Relaxed structures from a DFT study of SiCl4 adsorbed on Si-terminated PtSi(011) (axes b < a < c) precovered with 3.8 CH3 per nm²

They can include metastable forms and reference structures, such as a clean host or a free molecule. Learned potentials proposed many of the starting structures, and made any amorphous part.

A slab (C6Cl4H18Pt48Si49), relaxed in rev-vdW-DF2 with the first 48 atoms held:
125
Lattice="13.2958 0 0 -5.9615 11.8844 0 0 0 27.5" pbc="T T F"
Si 6.135 1.099 6
Si 12.101 1.52 6
Si 1.321 4.07 6
Si 7.286 4.491 6
Si -3.494 7.041 6
Si 2.472 7.462 6
Si 4.988 10.012 6
Si -2.342 10.433 6
Pt 3.877 0.831 6.859
Pt 8.06 2.352 6.859
Pt -0.938 3.802 6.859
Pt 3.245 5.323 6.859
Pt 7.544 6.773 6.859
Pt -1.569 8.294 6.859
Pt 2.729 9.744 6.859
Pt 6.912 11.265 6.859
Pt 10.164 0.376 7.21
Pt 1.167 1.826 7.21
Pt 5.35 3.347 7.21
Pt 9.648 4.797 7.21
Pt 0.535 6.318 7.21
Pt 4.834 7.768 7.21
Pt -4.279 9.289 7.21
Pt 0.019 10.739 7.21
Si 7.906 0.108 8.069
Si 10.422 2.658 8.069
Si 3.091 3.079 8.069
Si 5.607 5.629 8.069
Si -1.723 6.051 8.069
Si 0.793 8.601 8.069
Si 6.758 9.022 8.069
Si -4.021 11.572 8.069
Si 4.608 0.151 9.099
Si 7.124 2.701 9.099
Si -0.206 3.122 9.099
Si 2.31 5.672 9.099
Si 8.275 6.093 9.099
Si -2.505 8.643 9.099
Si 3.461 9.065 9.099
Si 5.977 11.615 9.099
Pt 0.567 0.984 9.958
Pt 4.866 2.433 9.958
Pt 9.049 3.955 9.958
Pt 0.051 5.405 9.958
Pt 4.234 6.926 9.958
Pt 8.533 8.376 9.958
Pt -0.58 9.897 9.958
Pt 3.719 11.347 9.958
Pt 6.936 0.476 10.265
Pt 11.173 1.964 10.253
Pt 2.127 3.445 10.272
Pt 6.369 4.928 10.266
Pt -2.689 6.419 10.271
Pt 1.549 7.901 10.273
Pt 5.801 9.38 10.253
Pt -3.258 10.873 10.267
Si 2.854 1.298 11.085
Si 8.929 1.65 11.111
Si -1.985 4.272 11.09
Si 4.127 4.616 11.085
Si 6.522 7.236 11.109
Si -0.691 7.586 11.084
Si 1.697 10.216 11.081
Si 7.804 10.537 11.087
Si -0.421 1.189 12.29
Si 5.524 1.631 12.305
Si 8.039 4.184 12.296
Si 0.702 4.592 12.3
Si 3.201 7.131 12.29
Si 9.176 7.573 12.294
Si -1.588 10.109 12.3
Si 4.342 10.539 12.28
Pt 10.525 0.953 13.009
Pt 5.175 8.345 13.004
Pt 1.548 2.389 13.074
Pt -1.255 3.361 13.147
Pt 5.695 3.941 13.058
Pt 10.019 5.376 13.083
Pt 0.868 6.898 13.076
Pt -3.926 9.876 13.095
Pt 6.667 10.773 13.145
Pt 0.393 11.315 13.069
Pt 3.571 0.405 13.167
Pt 7.827 1.897 13.216
Pt 3.011 4.844 13.169
Pt 7.236 6.357 13.208
Pt -1.809 7.824 13.164
Pt 2.395 9.319 13.166
Si 1.292 0.143 14.13
Si 3.81 2.7 14.139
Si 9.768 3.117 14.131
Si -1.019 5.671 14.133
Si 4.958 6.107 14.124
Si 7.449 8.636 14.134
Si 0.134 9.066 14.141
Si 2.655 11.631 14.126
C 0.844 0.296 15.957
C 4.216 2.446 15.967
H 0.198 4.661 16.044
C -0.684 5.313 15.957
C 4.584 6.393 15.951
C -0.264 9.317 15.969
C 3.094 11.452 15.953
H -0.159 0.738 16.056
H 5.292 2.237 16.073
H 3.532 6.692 16.074
H -1.145 9.97 16.066
H 3.866 10.68 16.083
H 9.443 0.529 16.324
H 5.232 7.195 16.336
H 3.654 1.599 16.386
H -1.551 4.799 16.399
H -5.121 11.183 16.422
H 1.562 0.941 16.484
H 3.97 3.353 16.54
H 4.771 5.479 16.534
H -0.493 6.24 16.516
H -0.479 8.36 16.465
H 0.586 9.793 16.478
H 2.208 11.178 16.544
Cl -3.447 7.729 16.818
Cl 7.99 4.965 16.898
Si 8.698 6.529 17.991
Cl 7.137 7.615 18.731
Cl 9.824 5.817 19.534

A slab (C6Cl4H18Pt48Si49), relaxed in rev-vdW-DF2 with the first 48 atoms held:
125
Lattice="13.2958 0 0 -5.9615 11.8844 0 0 0 27.5" pbc="T T F"
Si 6.135 1.099 6
Si 12.101 1.52 6
Si 1.321 4.07 6
Si 7.286 4.491 6
Si -3.494 7.041 6
Si 2.472 7.462 6
Si 4.988 10.012 6
Si -2.342 10.433 6
Pt 3.877 0.831 6.859
Pt 8.06 2.352 6.859
Pt -0.938 3.802 6.859
Pt 3.245 5.323 6.859
Pt 7.544 6.773 6.859
Pt -1.569 8.294 6.859
Pt 2.729 9.744 6.859
Pt 6.912 11.265 6.859
Pt 10.164 0.376 7.21
Pt 1.167 1.826 7.21
Pt 5.35 3.347 7.21
Pt 9.648 4.797 7.21
Pt 0.535 6.318 7.21
Pt 4.834 7.768 7.21
Pt -4.279 9.289 7.21
Pt 0.019 10.739 7.21
Si 7.906 0.108 8.069
Si 10.422 2.658 8.069
Si 3.091 3.079 8.069
Si 5.607 5.629 8.069
Si -1.723 6.051 8.069
Si 0.793 8.601 8.069
Si 6.758 9.022 8.069
Si -4.021 11.572 8.069
Si 4.608 0.151 9.099
Si 7.124 2.701 9.099
Si -0.206 3.122 9.099
Si 2.31 5.672 9.099
Si 8.275 6.093 9.099
Si -2.505 8.643 9.099
Si 3.461 9.065 9.099
Si 5.977 11.615 9.099
Pt 0.567 0.984 9.958
Pt 4.866 2.433 9.958
Pt 9.049 3.955 9.958
Pt 0.051 5.405 9.958
Pt 4.234 6.926 9.958
Pt 8.533 8.376 9.958
Pt -0.58 9.897 9.958
Pt 3.719 11.347 9.958
Pt 6.936 0.474 10.271
Pt 11.175 1.964 10.256
Pt 2.127 3.446 10.268
Pt 6.366 4.929 10.269
Pt -2.683 6.409 10.256
Pt 1.555 7.902 10.27
Pt 5.791 9.385 10.262
Pt -3.259 10.872 10.267
Si 2.853 1.298 11.084
Si 8.935 1.646 11.113
Si -1.972 4.266 11.12
Si 4.123 4.617 11.078
Si 6.515 7.241 11.075
Si -0.682 7.567 11.093
Si 1.699 10.214 11.085
Si 7.793 10.556 11.073
Si -0.43 1.2 12.3
Si 5.521 1.62 12.309
Si 8.023 4.169 12.279
Si 0.694 4.597 12.285
Si 3.211 7.135 12.3
Si 9.155 7.579 12.299
Si -1.592 10.11 12.295
Si 4.358 10.532 12.284
Pt 10.526 0.958 13.022
Pt 9.993 5.388 13.024
Pt 1.551 2.391 13.053
Pt 5.681 3.931 13.056
Pt 0.88 6.904 13.094
Pt 5.191 8.333 13.054
Pt -3.942 9.876 13.068
Pt 6.671 10.78 13.146
Pt 0.391 11.303 13.078
Pt 3.564 0.4 13.165
Pt 7.82 1.889 13.21
Pt -1.246 3.369 13.202
Pt 3.003 4.845 13.155
Pt 7.205 6.347 13.157
Pt -1.819 7.815 13.154
Pt 2.412 9.322 13.171
Si 1.283 0.153 14.127
Si 3.801 2.7 14.138
Si 9.765 3.119 14.135
Si -1.024 5.663 14.144
Si 4.939 6.096 14.136
Si 7.445 8.645 14.132
Si 0.137 9.059 14.133
Si 2.661 11.626 14.127
C 0.845 0.386 15.949
H -0.164 0.82 16.026
C 4.155 2.446 15.98
C 4.531 6.328 15.964
C 7.742 8.447 15.991
C -0.295 9.196 15.966
C 3.08 11.436 15.957
H 3.532 6.779 16.058
H -1.263 9.704 16.084
H 3.944 10.765 16.073
H 5.237 2.522 16.163
H 8.761 8.77 16.247
H 3.82 1.452 16.31
H 7.623 7.399 16.3
H 9.293 0.538 16.376
H 1.556 1.072 16.431
H 5.266 6.994 16.44
H -0.363 8.188 16.403
H 4.535 5.362 16.49
H 7.019 9.068 16.545
H 0.472 9.769 16.506
H 2.228 11.02 16.514
H -5.102 11.306 16.478
H 3.633 3.212 16.574
Cl 7.603 4.438 16.939
Cl -2.86 6.133 17.357
Cl 10.364 2.869 17.969
Si 9.295 4.602 18.062
Cl 8.783 4.971 20

A slab (C6Cl4H18Pt48Si49), relaxed in rev-vdW-DF2 with the first 48 atoms held:
125
Lattice="13.2958 0 0 -5.9615 11.8844 0 0 0 27.5" pbc="T T F"
Si 6.135 1.099 6
Si 12.101 1.52 6
Si 1.321 4.07 6
Si 7.286 4.491 6
Si -3.494 7.041 6
Si 2.472 7.462 6
Si 4.988 10.012 6
Si -2.342 10.433 6
Pt 3.877 0.831 6.859
Pt 8.06 2.352 6.859
Pt -0.938 3.802 6.859
Pt 3.245 5.323 6.859
Pt 7.544 6.773 6.859
Pt -1.569 8.294 6.859
Pt 2.729 9.744 6.859
Pt 6.912 11.265 6.859
Pt 10.164 0.376 7.21
Pt 1.167 1.826 7.21
Pt 5.35 3.347 7.21
Pt 9.648 4.797 7.21
Pt 0.535 6.318 7.21
Pt 4.834 7.768 7.21
Pt -4.279 9.289 7.21
Pt 0.019 10.739 7.21
Si 7.906 0.108 8.069
Si 10.422 2.658 8.069
Si 3.091 3.079 8.069
Si 5.607 5.629 8.069
Si -1.723 6.051 8.069
Si 0.793 8.601 8.069
Si 6.758 9.022 8.069
Si -4.021 11.572 8.069
Si 4.608 0.151 9.099
Si 7.124 2.701 9.099
Si -0.206 3.122 9.099
Si 2.31 5.672 9.099
Si 8.275 6.093 9.099
Si -2.505 8.643 9.099
Si 3.461 9.065 9.099
Si 5.977 11.615 9.099
Pt 0.567 0.984 9.958
Pt 4.866 2.433 9.958
Pt 9.049 3.955 9.958
Pt 0.051 5.405 9.958
Pt 4.234 6.926 9.958
Pt 8.533 8.376 9.958
Pt -0.58 9.897 9.958
Pt 3.719 11.347 9.958
Pt 6.939 0.477 10.267
Pt 11.18 1.96 10.271
Pt 2.128 3.441 10.272
Pt 6.371 4.927 10.265
Pt -2.692 6.417 10.265
Pt 1.542 7.905 10.254
Pt 5.801 9.383 10.253
Pt -3.259 10.874 10.271
Si 2.85 1.298 11.085
Si 8.935 1.647 11.085
Si -1.965 4.273 11.083
Si 4.13 4.612 11.08
Si 6.526 7.236 11.112
Si -0.698 7.589 11.109
Si 1.679 10.214 11.087
Si 7.802 10.54 11.091
Si -0.451 1.199 12.3
Si 5.507 1.629 12.301
Si 8.036 4.184 12.305
Si 0.698 4.574 12.289
Si 3.232 7.123 12.28
Si 9.191 7.577 12.296
Si -1.585 10.113 12.294
Si 4.346 10.556 12.29
Pt 0.897 6.882 13.005
Pt 5.188 8.349 13.009
Pt 10.496 0.969 13.073
Pt 1.536 2.384 13.075
Pt 5.696 3.941 13.068
Pt 10.024 5.373 13.057
Pt 2.4 9.306 13.147
Pt -3.926 9.881 13.083
Pt 6.662 10.784 13.149
Pt 0.387 11.319 13.093
Pt 3.565 0.408 13.166
Pt 7.816 1.889 13.166
Pt -1.262 3.378 13.167
Pt 3.014 4.837 13.164
Pt 7.242 6.362 13.216
Pt -1.803 7.833 13.208
Si 1.286 0.147 14.134
Si 3.8 2.703 14.141
Si 9.761 3.13 14.138
Si -1.007 5.684 14.124
Si 4.966 6.104 14.126
Si 7.464 8.643 14.135
Si 0.138 9.046 14.134
Si 2.642 11.62 14.13
C 0.823 0.282 15.96
C 4.188 2.487 15.975
C 9.37 3.369 15.973
C -0.596 5.471 15.952
C 4.618 6.409 15.956
C 2.975 11.298 15.959
H -0.167 0.754 16.052
H 5.178 2.019 16.091
H 8.81 4.307 16.107
H 0.141 4.664 16.078
H 3.563 6.684 16.104
H 3.822 10.604 16.066
H -0.173 6.407 16.344
H 5.257 7.234 16.307
H 8.76 2.541 16.36
H 2.084 10.846 16.424
H -5.182 11.16 16.405
H 9.183 0.349 16.482
H 1.555 0.889 16.512
H 3.438 1.855 16.469
H 4.2 3.468 16.47
H -1.503 5.225 16.525
H 10.304 3.425 16.552
H 4.844 5.512 16.55
Cl -1.659 10.885 16.806
Cl -3.308 7.995 16.931
Si -2.164 9.306 17.985
Cl -0.461 8.383 18.626
Cl -3.218 9.979 19.595

A slab (C6Cl4H18Pt48Si49), relaxed in rev-vdW-DF2 with the first 48 atoms held:
125
Lattice="13.2958 0 0 -5.9615 11.8844 0 0 0 27.5" pbc="T T F"
Si 6.135 1.099 6
Si 12.101 1.52 6
Si 1.321 4.07 6
Si 7.286 4.491 6
Si -3.494 7.041 6
Si 2.472 7.462 6
Si 4.988 10.012 6
Si -2.342 10.433 6
Pt 3.877 0.831 6.859
Pt 8.06 2.352 6.859
Pt -0.938 3.802 6.859
Pt 3.245 5.323 6.859
Pt 7.544 6.773 6.859
Pt -1.569 8.294 6.859
Pt 2.729 9.744 6.859
Pt 6.912 11.265 6.859
Pt 10.164 0.376 7.21
Pt 1.167 1.826 7.21
Pt 5.35 3.347 7.21
Pt 9.648 4.797 7.21
Pt 0.535 6.318 7.21
Pt 4.834 7.768 7.21
Pt -4.279 9.289 7.21
Pt 0.019 10.739 7.21
Si 7.906 0.108 8.069
Si 10.422 2.658 8.069
Si 3.091 3.079 8.069
Si 5.607 5.629 8.069
Si -1.723 6.051 8.069
Si 0.793 8.601 8.069
Si 6.758 9.022 8.069
Si -4.021 11.572 8.069
Si 4.608 0.151 9.099
Si 7.124 2.701 9.099
Si -0.206 3.122 9.099
Si 2.31 5.672 9.099
Si 8.275 6.093 9.099
Si -2.505 8.643 9.099
Si 3.461 9.065 9.099
Si 5.977 11.615 9.099
Pt 0.567 0.984 9.958
Pt 4.866 2.433 9.958
Pt 9.049 3.955 9.958
Pt 0.051 5.405 9.958
Pt 4.234 6.926 9.958
Pt 8.533 8.376 9.958
Pt -0.58 9.897 9.958
Pt 3.719 11.347 9.958
Pt 6.937 0.475 10.27
Pt 11.175 1.965 10.257
Pt 2.126 3.447 10.266
Pt 6.367 4.93 10.273
Pt -2.682 6.41 10.256
Pt 1.556 7.902 10.268
Pt 5.791 9.385 10.262
Pt -3.26 10.872 10.264
Si 2.852 1.3 11.081
Si 8.936 1.647 11.115
Si -1.974 4.266 11.122
Si 4.124 4.616 11.078
Si 6.514 7.242 11.079
Si -0.681 7.567 11.093
Si 1.699 10.214 11.083
Si 7.791 10.557 11.074
Si -0.432 1.199 12.302
Si 5.522 1.623 12.307
Si 8.022 4.17 12.283
Si 0.691 4.597 12.285
Si 3.212 7.135 12.297
Si 9.153 7.575 12.297
Si -1.59 10.108 12.294
Si 4.361 10.533 12.284
Pt 10.526 0.958 13.023
Pt 9.993 5.387 13.022
Pt 1.548 2.389 13.05
Pt 5.679 3.931 13.065
Pt 0.88 6.904 13.091
Pt 5.193 8.336 13.056
Pt -3.941 9.876 13.058
Pt 0.392 11.304 13.075
Pt 3.565 0.399 13.158
Pt 7.821 1.891 13.212
Pt -1.249 3.369 13.203
Pt 3 4.841 13.151
Pt 7.201 6.346 13.162
Pt -1.82 7.815 13.154
Pt 2.412 9.322 13.168
Pt 6.675 10.78 13.151
Si 1.289 0.149 14.124
Si 3.801 2.697 14.137
Si -1.025 5.665 14.144
Si 4.928 6.102 14.136
Si 7.456 8.64 14.133
Si 0.137 9.059 14.132
Si 2.658 11.626 14.126
Si 9.767 3.12 14.152
C 4.441 6.381 15.941
C 0.911 0.355 15.969
C 4.176 2.391 15.963
H 3.432 6.821 15.963
C 7.858 8.41 15.964
C -0.28 9.198 15.967
C 3.062 11.442 15.959
H 5.182 1.957 16.057
H 8.89 8.041 16.061
H -1.208 9.775 16.098
H 3.822 10.659 16.102
H 13.154 0.113 16.176
H 9.415 0.513 16.34
H 1.094 1.393 16.279
H 3.448 1.692 16.398
H 5.136 7.079 16.43
H 7.185 7.679 16.434
H -0.422 8.192 16.391
H 4.143 3.333 16.531
H 4.427 5.44 16.507
H 7.772 9.37 16.493
H 0.532 9.704 16.51
H 2.16 11.176 16.53
H -4.407 11.568 16.558
Cl 7.383 4.476 16.778
Cl 10.477 5.585 17.309
Si 8.931 4.521 18.098
Cl 9.551 2.617 18.486
Cl 8.317 5.396 19.834

A slab (C6Cl4H18Pt48Si49), relaxed in rev-vdW-DF2 with the first 48 atoms held:
125
Lattice="13.2958 0 0 -5.9615 11.8844 0 0 0 27.5" pbc="T T F"
Si 6.135 1.099 6
Si 12.101 1.52 6
Si 1.321 4.07 6
Si 7.286 4.491 6
Si -3.494 7.041 6
Si 2.472 7.462 6
Si 4.988 10.012 6
Si -2.342 10.433 6
Pt 3.877 0.831 6.859
Pt 8.06 2.352 6.859
Pt -0.938 3.802 6.859
Pt 3.245 5.323 6.859
Pt 7.544 6.773 6.859
Pt -1.569 8.294 6.859
Pt 2.729 9.744 6.859
Pt 6.912 11.265 6.859
Pt 10.164 0.376 7.21
Pt 1.167 1.826 7.21
Pt 5.35 3.347 7.21
Pt 9.648 4.797 7.21
Pt 0.535 6.318 7.21
Pt 4.834 7.768 7.21
Pt -4.279 9.289 7.21
Pt 0.019 10.739 7.21
Si 7.906 0.108 8.069
Si 10.422 2.658 8.069
Si 3.091 3.079 8.069
Si 5.607 5.629 8.069
Si -1.723 6.051 8.069
Si 0.793 8.601 8.069
Si 6.758 9.022 8.069
Si -4.021 11.572 8.069
Si 4.608 0.151 9.099
Si 7.124 2.701 9.099
Si -0.206 3.122 9.099
Si 2.31 5.672 9.099
Si 8.275 6.093 9.099
Si -2.505 8.643 9.099
Si 3.461 9.065 9.099
Si 5.977 11.615 9.099
Pt 0.567 0.984 9.958
Pt 4.866 2.433 9.958
Pt 9.049 3.955 9.958
Pt 0.051 5.405 9.958
Pt 4.234 6.926 9.958
Pt 8.533 8.376 9.958
Pt -0.58 9.897 9.958
Pt 3.719 11.347 9.958
Pt 6.94 0.47 10.265
Pt 11.177 1.961 10.255
Pt 2.126 3.444 10.265
Pt 6.362 4.933 10.258
Pt -2.685 6.415 10.268
Pt 1.556 7.901 10.269
Pt 5.795 9.383 10.267
Pt -3.257 10.872 10.27
Si 2.855 1.299 11.084
Si 8.939 1.641 11.108
Si -1.979 4.267 11.093
Si 4.123 4.614 11.116
Si 6.499 7.238 11.093
Si -0.686 7.586 11.08
Si 1.705 10.212 11.079
Si 7.797 10.553 11.076
Si -0.407 1.181 12.293
Si 5.532 1.606 12.297
Si 8.073 4.155 12.284
Si 0.726 4.59 12.303
Si 3.238 7.134 12.289
Si 9.19 7.558 12.301
Si -1.583 10.104 12.301
Si 4.371 10.517 12.289
Pt 10.544 0.94 13.016
Pt 5.723 3.912 13.01
Pt 1.56 2.392 13.069
Pt 10.036 5.365 13.102
Pt 7.237 6.327 13.149
Pt 0.886 6.898 13.051
Pt 5.212 8.335 13.099
Pt -3.929 9.868 13.067
Pt 0.401 11.299 13.065
Pt 3.57 0.4 13.166
Pt 7.839 1.87 13.211
Pt -1.235 3.358 13.151
Pt 3.024 4.856 13.221
Pt -1.798 7.814 13.164
Pt 2.42 9.311 13.155
Pt 6.685 10.778 13.156
Si 1.302 0.135 14.136
Si 3.824 2.703 14.13
Si 9.786 3.094 14.119
Si -0.993 5.668 14.128
Si 4.958 6.083 14.142
Si 7.478 8.635 14.129
Si 0.154 9.056 14.136
Si 2.67 11.608 14.126
C 0.914 0.352 15.977
C 4.204 2.499 15.966
C -0.641 5.386 15.959
C 7.809 8.357 15.963
C -0.218 9.249 15.983
C 3.065 11.39 15.957
H 5.08 1.846 16.097
H 0.352 4.925 16.075
H 8.687 7.705 16.087
H 3.95 10.746 16.071
H 0.63 1.397 16.175
H -1.256 8.957 16.203
H -0.08 10.296 16.289
H 7.415 11.587 16.284
H 9.234 0.487 16.409
H 4.422 3.482 16.409
H -1.399 4.718 16.393
H 6.94 7.871 16.433
H 3.344 2.054 16.486
H -0.654 6.343 16.501
H 8.007 9.314 16.468
H 2.22 10.923 16.484
H 1.802 0.101 16.578
H 0.465 8.61 16.565
Cl 7.46 4.561 16.733
Cl 10.043 2.888 18.016
Si 8.725 4.417 18.318
Cl 9.77 6.155 18.524
Cl 7.664 4.058 20.019
